{"formula": "F-atom loss on electron ionization of gaseous ZrF(NH₂) (products: Zr(NH₂)⁺ + F + 2 e⁻)", "xc": "ωB97M-V//ωB97X-D3(BJ)", "remark": "not checked against measurements; a ground state's spin is unsure", "thermodynamic threshold energy at 0 K [eV]": 12.65}
{"formula": "the gas-phase dissociative ionization e⁻ + GaCl3(SMe2) → GaCl2(SMe2) + Cl⁺ + 2 e⁻", "xc": "r2SCAN-D4//ωB97X-D3(BJ)", "remark": "not checked against measurements", "thermodynamic threshold energy at 0 K [eV]": 17.36}
{"formula": "gas-phase reaction SiH2(NCMe) → SiH2 + MeCN", "case": "NCMe: acetonitrile", "xc": "a collision-limit estimate on r2SCAN-D4//PBE0-D3(BJ)", "remark": "not checked against measurements", "upper-bound log10 k(p→∞) at 200 °C, with k in s⁻¹": 4.0, "upper-bound log10 k(p→∞) at 300 °C, with k in s⁻¹": 6.2, "upper-bound log10 k(p→∞) at 400 °C, with k in s⁻¹": 7.7}
{"formula": "a-In–Ga–Zn–O with cation ratio In:Ga:Zn = 3:1:2", "case": "O atom (bonded to 4 In; 2.55 Å from the defect) at an O vacancy (charge +2; the missing O was bonded to 2 In and 1 Ga; nearest metals In at 2.2 Å, In at 2.5 Å, Ga at 3.0 Å, Ga at 3.1 Å and In at 3.3 Å)", "xc": "r2SCAN", "remark": "such values missed their lab check; a learned potential made the glass; includes a lasting rearrangement of the glass", "¹⁷O quadrupole coupling constant (C_Q) [MHz]": -3.40, "quadrupole asymmetry parameter η": 0.48}
{"formula": "MoSSe monolayer stacked on a MoSe₂ monolayer in the AbA BaB configuration with its S-Mo-Se planes running upward", "case": "stacking notation starts at the bottom, capitals mark anions, common in-plane lattice imposed on the layers", "xc": "r2SCAN+rVV10", "remark": "not checked against measurements", "vertical distance between the nearest atomic planes of adjacent layers [angstrom]": 3.181, "dipole potential step (upper vacuum relative to lower vacuum) [mV]": 647.2, "rigid-layer shear mode frequency [cm⁻¹]": 17.6, "rigid-layer breathing mode frequency [cm⁻¹]": 31.8, "electron transfer from the bottom layer to the top layer [×10¹² cm⁻²]": 2.66}
{"formula": "the aqueous cleavage of the Si-C bond of Si(OSiH3)3-CH3 (a cluster model of a low-k organosilicate) by water (helped by ethylenediamine)", "case": "3 further explicit waters, etchant at 1 mol/L, associative path", "xc": "LC-ωPBE-D3(BJ)/SMD//B3LYP-D4", "remark": "this method missed its lab check", "ΔG‡ at 25 °C (maximum rise in G from the reactants or any prior minimum) [kJ mol⁻¹]": 160.5, "log10(k_Eyring/s⁻¹) per bond at 25 °C with 1 mol/L etchant": -15.3}
{"formula": "melt-quenched amorphous InGaZnO₄ (quench rate 3 K/ps)", "case": "O atom (bonded to 3 In; 3.36 Å from the defect) at interstitial H (charge -1; as H on metal; nearest metals Ga at 1.7 Å, Zn at 1.8 Å, Ga at 2.5 Å, In at 2.9 Å and In at 3.2 Å)", "xc": "HSE06 on r2SCAN geometries", "remark": "such values missed their lab check; a learned potential made the glass; usually not the lowest form at this charge", "¹⁷O quadrupole coupling constant (C_Q) [MHz]": 3.79}
{"formula": "Cu₂O(100) with 5.6 bridging OH/nm² (model of native copper oxide)", "case": "reaction [C2H5O]* + Hf(NMe2)4 → NMe2* + [C2H5O]Hf(NMe2)3 (Hf(NMe2)4 = tetrakis(dimethylamido)hafnium) at a full inhibitor layer of ethanol (bound by EtOH + OH* → C2H5O* + H2O; 5.6 per nm²), less one molecule per cell,, 1.43 nm² supercell, gas pressure 10 Pa", "xc": "transition-state theory on optB88-vdW//r2SCAN+rVV10", "remark": "not checked against measurements; from a constrained structure, not a true saddle; with estimated vibrations", "lg(k/s⁻¹) for the reaction starting from the adsorbed state, 250 °C": -16.9}
{"formula": "the gas-phase ion-pair formation e⁻ + SiMeF → SiMe⁺ + F⁻ + e⁻", "xc": "r2SCAN-D4//ωB97X-D3(BJ)", "remark": "not checked against measurements", "thermodynamic threshold energy at 0 K [eV]": 10.09}
{"formula": "heavily nitrogen-doped 3C-SiC (F-43m, doping concentration 1.8×10²¹ cm⁻³, 3.7% Si-site substitution)", "case": "neutral dopant in a 3m configuration, repeated periodically, cell clamped at the dopant-free r2SCAN lattice, SO coupling ignored", "xc": "HSE06 on r2SCAN geometries", "remark": "not checked against measurements", "CBM energy of the doped crystal relative to the pristine CBM, after alignment at the host cores [eV]": 0.145, "CBM spectral weight [%]": 88, "projection of the CBM state onto N [%]": 3.8, "energy of the minority-spin conduction band edge relative to the majority-spin edge [eV]": -0.106}
{"formula": "the reaction Mo(CO)2(NO)* → Mo(CO)2* + NO* on Mo(111)", "xc": "rev-vdW-DF2", "remark": "this method missed its lab check", "activation energy from the adsorbed reactant [eV]": 0.34}
{"formula": "cadmium(II) selenide (CdSe)", "sg": "P6₃mc", "case": "beryllium on a cadmium site at an I2-type (0001) stacking fault, q = 0, with respect to the same defect in the bulk", "xc": "PBEsol on rescaled r2SCAN geometries (VASP)", "remark": "not checked against measurements", "site energy at 0.4 Å from the fault center toward the cation face (cubic stacking) [eV]": -0.009, "relative defect energy ΔE at a cubic (k) site 3.1 Å from the fault mid-plane towards the anion-polar face [eV]": -0.019}
{"formula": "AlB2-type scandium diboride", "case": "cell and coordinates from the r²SCAN meta-GGA", "xc": "PBEsol", "Fermi velocity averaged over the Fermi surface [×10⁵ m/s]": 6.28}
{"formula": "Si_3≡C• defect near the interface of SiO₂ on the polar faces of 4H-SiC", "case": "0.8 Å into the 4H-SiC from interface 2, the C face, (000-1), of 4H-SiC against SiO2, total charge 0, reaction: C• + H2 → C-H + H", "xc": "HSE06", "remark": "one path at one site in one model; this method missed its lab check", "IS energy referenced to the separated reactants, neutral dangling bond and gas-phase H₂ [eV]": 0.05, "transition-state energy relative to the isolated neutral dangling bond and gas-phase H₂ [eV]": 0.70, "ΔEFS vs. DB⁰ + H₂(g) [eV]": 0.15, "total-energy change from separated reactants to separated products [eV]": 0.10}
{"formula": "the gas-phase abstraction PtF6 + CH3 → PtF5 + CH3F", "xc": "transition-state theory with Eckart tunneling on r2SCAN-D4//ωB97X-D3(BJ)", "remark": "not checked against measurements; spin-contaminated; part of the path wasn't followed, so the barrier may be higher; overstated, as the saddle lies below the reactants; the pair may be trapped as a complex; strong spin-orbit coupling is left out", "log10 k at 100 °C (high-pressure limit, k in cm³ molecule⁻¹ s⁻¹)": -9.9, "log10 k at 200 °C (high-pressure limit, k in cm³ molecule⁻¹ s⁻¹)": -9.9, "log10 k at 300 °C (high-pressure limit, k in cm³ molecule⁻¹ s⁻¹)": -9.8, "log10 k at 400 °C (high-pressure limit, k in cm³ molecule⁻¹ s⁻¹)": -9.8}
{"formula": "gallium impurity at the CSL Σ9 (221)[11̄0] symmetric tilt boundary in fcc silver", "case": "lowest-energy site, one solute atom per 0.76 nm²", "xc": "r2SCAN", "nearest Ag neighbor distance of the Ga solute [angstrom]": 2.63, "Bader charge of the Ga solute [e]": 0.27, "site volume of the Ga solute from Voronoi tessellation [Å3]": 16.8}
{"formula": "unpassivated W(110) surface", "case": "reaction BH3 → BH2* + H* (dissociative adsorption), 1.13 nm² surface cell", "xc": "transition-state theory on r2SCAN+rVV10", "remark": "this method missed its lab check on barriers", "log10(k/s⁻¹) from the adsorbed state at 100 °C": 9.8, "log10(k/s⁻¹) from the adsorbed state at 200 °C": 10.7, "log10(k/s⁻¹) from the adsorbed state at 300 °C": 11.2, "log10(k/s⁻¹) from the adsorbed state at 400 °C": 11.6}
{"formula": "CC(O)O adsorbed on the Ru (101̄5) facet", "xc": "rev-vdW-DF2", "net charge of the adsorbed species by Bader analysis [e]": -1.26, "work function change upon adsorption at one adsorbate per 1.35 nm² [eV]": 0.37, "highest unscaled harmonic adsorbate frequency ω_max [cm⁻¹]": 1230}
{"formula": "ZrO₂:Ca (3.12 cat%) in the monoclinic P21/c phase with compensating V_O on 1.56% of sites", "case": "epitaxial constraint: polar phase (001), biaxial strain +1%, orientation of lowest energy for this phase, 1 SQS, Zr₃₁CaO₆₃", "xc": "HSE06 on r2SCAN+rVV10 geometries", "remark": "not checked against measurements", "computed band gap (counting any defect levels) [eV]": 5.23}
{"formula": "α-aluminum(III) oxide", "sg": "R3̄c", "case": "V(Al)–N(O), charge -1, spin 1/2, about C1 symmetry, nucleus: O with 1 N at 1.42 Å and 2 Al at 1.92 to 2.00 Å, 1.42 Å from the atom with the most spin", "xc": "r2SCAN on HSE06 geometries", "oxygen-17 quadrupole coupling constant (QCC) [MHz]": -12.5, "∫(ρ↑ − ρ↓) dV over the atom's Voronoi cell [electrons]": 0.086}
{"formula": "carbon (C)", "sg": "Fd3̄m", "case": "C knock-on, PKA coordinated by 4 C, 184-atom supercell, 0 K, recoil direction [-1 -0.32 -0.49], 54° from the direction to a bonded neighbor, impact parameter 0.4 Å with the C atom 2.9 Å ahead, single trajectory, PKA energy 42.8 eV", "xc": "r2SCAN molecular dynamics", "residual C vacancy count": 1, "number of surviving interstitials, off-site atoms and antisites": 2, "number of atoms relocated to another lattice site of their own species": 1, "final PKA distance d_final from its starting site [angstrom]": 3.1}
{"formula": "amorphous SiO2 with 4.1 F per nm²", "case": "C atom (in CH3; bonded to 3 H, and to Si of the surface) of reacted AlMe2Cl (split into CH3AlCl (on O) and CH3 (on Si)), coverage 0.69 per nm²", "xc": "PBEsol ΔSCF on r2SCAN+rVV10 geometries", "remark": "not checked against measurements; one small patch, and a learned potential made the glass; the surface is metastable, as it has a lower form; other products may be lower", "C 1s CLS (reference: C bonded to 3 H and Al in AlMe2Cl gas) [eV]": 0.55}
{"formula": "gas-phase protolysis Ru(EtCp)(dmpd) + CH3OH → Ru(CH3O)(EtCp) + Hdmpd", "case": "Hdmpd: 2,4-dimethyl-1,3-pentadiene, dmpd: 2,4-dimethylpentadienyl", "xc": "r2SCAN-D4//ωB97X-D3(BJ)", "remark": "the same calculation in ωB97M-V missed its lab check on transition metals' reaction enthalpies", "molar reaction enthalpy ΔrH at T = 298 K [kJ mol⁻¹]": 162.9}
{"formula": "amorphous MoO₃ with an OH density of 4.1 nm⁻², as a model of native Mo oxide", "case": "reaction O-[C6H11]* + MoO2Cl2 → O-MoO2Cl* + [C6H11]Cl at a full inhibitor layer of 3-hexyne (bound by hexyne + H* → C6H11*; 2.7 per nm²), less one molecule per cell,, 1.46 nm² supercell, gas pressure 10 Pa", "xc": "transition-state theory on rev-vdW-DF2//r2SCAN+rVV10", "remark": "not checked against measurements; an unconfirmed saddle; one patch of a glass that a learned potential made; with estimated vibrations", "lg(k/s⁻¹) for the reaction starting from the adsorbed state, 400 °C": -2.6}
{"formula": "the aqueous equilibrium [TiO(H2O)5]²⁺ + C2H2O4 ⇌ [TiO(C2H2O4)(H2O)4]²⁺ + H2O", "case": "ligand, in any protonation state: oxalate", "xc": "PBE0-D3(BJ)/SMD//B3LYP-D4 with 12 explicit outer waters", "remark": "not checked against measurements, and ωB97M-V/SMD's mean absolute error on binding constants is 1.8 log units; a structure keeps a stray imaginary mode", "logarithmic equilibrium constant log K at 25 °C": 1.9}
{"formula": "Cd single atom on suspended monolayer h-BN containing a four-atom vacancy cluster (B + 3 nearest neighbours)", "xc": "r2SCAN+rVV10", "remark": "this method missed its lab check", "binding energy at the global-minimum site with respect to the free atom, positive if bound [eV]": 0.26, "energy at the penetration transition state, referenced to the free atom [eV]": 2.12, "most favourable site energy per Cd atom relative to bulk Cd [eV]": 1.07, "ETS for penetration vs. bulk Cd [eV]": 3.44, "energy of the most strongly bound site measured from the adatom state on the pristine sheet [eV]": -0.08, "transition-state energy for passing through the sheet, relative to an adatom on the pristine sheet [eV]": 2.29}
{"formula": "BO* dissociation to B* and O* on the Co/Si-terminated CoSi(100) surface", "xc": "rev-vdW-DF2", "B-O bond length in the transition state (breaking bond) [angstrom]": 2.28, "ν_imag of the transition state (magnitude, slab frozen) [cm⁻¹]": 189, "q_ads(TS), net Bader charge [e]": -1.41, "zero-point vibrational energy correction to the forward reaction barrier [eV]": -0.05}
{"formula": "monoclinic (P21/c) Hf0.5Zr0.5O2 with S on 3.12% of the anion sites", "case": "zero pressure, one Hf₁₆Zr₁₆O₆₂S₂ SQS", "xc": "r2SCAN+rVV10", "average Z*_Born(Hf) [e]": 5.24, "average Z*_Born(Zr) [e]": 5.24, "average Z*_Born(O) [e]": -2.64, "average Z*_Born(S) [e]": -1.96}
{"formula": "gaseous HfCl3", "case": "name: hafnium trichloride", "xc": "ωB97M-V//ωB97X-D3(BJ)", "E(cation//cation) − E(cation//neutral) [eV]": -0.24, "negative-ion energy change on relaxing from the neutral's geometry [eV]": -0.03}
{"formula": "NbSe3", "sg": "P21/m", "case": "r2SCAN structure, axes b < a < c", "xc": "r2SCAN + Boltzmann transport with a constant mean free path", "remark": "this method missed its lab check; without dispersion, so weakly bound layers or chains may lie too far apart; so anisotropic that a polycrystal's value can lie far from the mean; numerically unsure, as it hardly conducts in one direction", "low-field ordinary Hall constant at 295 K, averaged over field directions (positive if hole-like) [×10⁻¹⁰ m³/C]": -63.3}
{"formula": "initially bare NiSi(010) surface (Pnma, shortest axis b) at an adsorbed I coverage of 7.1 nm⁻²", "case": "1.13 nm² surface cell", "xc": "r2SCAN+rVV10", "remark": "a rebuilt layer, which a real surface needn't reach; the starting surface has a lower form", "surface work function [eV]": 5.25, "ΔΦ relative to the unmodified surface [eV]": 0.47}
{"formula": "SiCl₂ adsorbed on H-terminated Si(100)-(2×1) with one H per dimer atom", "case": "associative (non-dissociative) adsorption at 0.85 nm⁻²", "xc": "r2SCAN+rVV10", "remark": "at best metastable, as a reacted form is lower in r2SCAN+rVV10", "shortest bond length between adsorbate Si and surface Si [angstrom]": 2.89, "largest change in Si–Cl bond distance upon adsorption [angstrom]": 0.022}